Computed values

[GGA-PBEsol] Cd2TeS in Cm: compression modulus = 49 GPa
[PET-OMAD-S (machine-learned potential)] HfTiCN in P3m1: compression modulus = 221 GPa
[GGA-PBEsol] Ca3GeAs in Pm-3m: compression modulus = 35 GPa
[PET-OMAD-S (machine-learned potential)] Ir3Rh in Pm-3m: compression modulus = 367 GPa